Computed values

We ran HSE06-D3(BJ)//r2SCAN+rVV10 on the reaction O-H* + MoOCl4 → O-MoOCl3* + HCl on a-SiO2 (4.1 OH/nm²) (supercell area of 1.45 nm²) (remark: r2SCAN+rVV10 missed its lab check on barriers; one patch of a glass that a learned potential made; the slab has a lower form) and found that its activation barrier relative to the adsorbed state is 0.56 eV and its apparent activation energy relative to the separated reactants is -0.41 eV. When a pseudomorphic Ru overlayer on Os(0001) is calculated with PBEsol (remark: the same calculation in r2SCAN+rVV10 missed its lab check on wetting), the film growth energy per atom for ML 1 with unstrained bulk metal as the reference (negative sign = wetting) is -0.14 eV, the ΔE per atom for adding monolayer 2 from unstrained bulk metal is 0.03 eV, the ΔE per atom for adding monolayer 3 from unstrained bulk metal is -0.01 eV, the areal energy cost of depositing the first monolayer from the bulk metal (negative if favorable) is -0.36 J/m2, the Eb per atom at 1 ML vs. free atoms (positive = bound) is 7.91 eV and the E_buried − E_overlayer per film atom, for the first monolayer under the top substrate layer is 0.14 eV. When MoOBr2 on the Si-terminated (110) surface of Mo3Si is calculated with r2SCAN+rVV10//rev-vdW-DF2 (remark: the same calculation in rev-vdW-DF2 missed its lab check), the adsorbate binding energy (negative = attractive) is -4.12 eV and the E_f (vs. Mo(s), HBr(g), H2O(g), H2(g)) is -3.33 eV. We ran rev-vdW-DF2//r2SCAN+rVV10 on the reaction SiH2* → SiH* + H* (decomposition of an adsorbed fragment; the group's H moves to a surface Ge atom that is two bonds from its site) bridging the two atoms of one dimer (Ge and Ge) on otherwise clean Si(001)-(2×1) with a Ge top layer (surface supercell of 2.36 nm²) (remark: r2SCAN+rVV10 missed its lab check on barriers; the path was followed in a higher electronic state) and found that its reaction barrier is 1.27 eV and its reverse activation energy is 0.62 eV. We ran HSE06 on r2SCAN geometries on a Zn atom (bonded to 4 O; 3.59 Å from the defect) at an O vacancy holding one H (charge -1; as H on metal; the missing O was bonded to 4 Zn; nearest metals Zn at 1.8 Å, Zn at 1.9 Å, Zn at 2.2 Å, Zn at 2.8 Å and Zn at 3.4 Å) in a-InZnO (In:Zn = 1:5) (remark: such values missed their lab check; a learned potential made the glass; it may ionize in a larger cell; metals trap two of the electrons, and in HSE06 such forms are almost never as stable as charge +1) and found that its ⁶⁷Zn NMR quadrupolar coupling parameter C_Q is -16.2 MHz. When the product complex of the gas-phase abstraction Ru(dmpd)2 + OH → Ru(CH3C(CH2)CHC(CH2)CH2)(dmpd) + H2O (doublet; dmpd: 2,4-dimethylpentadienyl) is calculated with PBE0-D3(BJ)//ωB97X-D3(BJ) (remark: not checked against measurements), the H_rel (298 K, separated reactants as zero) is -117.9 kJ/mol. We ran r2SCAN+rVV10 on a pseudomorphic Ru overlayer on Pd(110) (2 ML) (remark: the program warned about an electronic state; the slab's magnetism may be an artefact) and found that its Φ is 4.49 eV, its d_min(first layer–Pd_sub) is 2.81 Å, its first-layer Bader charge per atom is 0.10 e, its surface-layer spin moment per atom, magnitude, from Hirshfeld analysis is 0.09 Bohr magnetons and its top-layer d-band centroid relative to the Fermi energy is -1.46 eV. We ran transition-state theory on r2SCAN+rVV10 on one Ne atom in amorphous phase of Si2N2O (at one cell's limiting aperture, a ring window of 7 Si, 6 N and 1 O atoms, centered 1.86 Å from the closest atom of the undeformed glass, nearest contact Ne–O 2.14 Å) (remark: not checked against measurements; a learned potential made the glass; uncertain by an order of magnitude or more; a real film may be far more permeable) and found that its log₁₀[P/(mol m⁻¹ s⁻¹ Pa⁻¹)] (that cell, dilute gas, 25 °C) is -43.8, its log₁₀[P/(mol m⁻¹ s⁻¹ Pa⁻¹)] (that cell, dilute gas, 200 °C) is -32.8, its log₁₀[P/(mol m⁻¹ s⁻¹ Pa⁻¹)] (that cell, dilute gas, 400 °C) is -27.1 and its log₁₀[P/(mol m⁻¹ s⁻¹ Pa⁻¹)] (that cell, dilute gas, 900 °C) is -21.4.